formula & space group & case & method & theoretical minimum direct band gap [eV] & directionally averaged hole effective mass (harmonic mean) [m_0] \\
\hline
C14H12O8S4 & #2 & pressure: 1.5 GPa & HSE06+D3(BJ) & 1.466 & 1.784 \\